monoclinic Ta3Mo2WB6 (C2) by MACE-MPA-0 (machine-learned potential) => formation energy -0.66 eV per atom